Calculated properties

Within RPBE//rev-vdW-DF2, the reaction Pt(CH2CHCH2)2(g) + O3(g) → Pt(s) + 2 CH2CCH2(g) + O2(g) + H2O(g) (remark: this method missed its lab check, putting depositions too far uphill) is found to have an electronic reaction energy of -1.93 eV, a reaction free energy with each gas at 1 bar (200 °C) of -3.67 eV, a reaction free energy with each gas at 1 bar (300 °C) of -4.00 eV and a reaction free energy with each gas at 1 bar (400 °C) of -4.33 eV.

the reaction ZrI4(g) + 4 SiH2Cl2(g) → ZrSi2(s) + 2 SiI2(g) + 8 HCl(g), per ZrI4 consumed was studied in RPBE//rev-vdW-DF2 (remark: this method missed its lab check, putting depositions too far uphill), where its electronic reaction energy equals 8.81 eV, its reaction free energy with each gas at 1 bar (200 °C) equals 5.50 eV, its reaction free energy with each gas at 1 bar (300 °C) equals 4.86 eV and its reaction free energy with each gas at 1 bar (400 °C) equals 4.22 eV.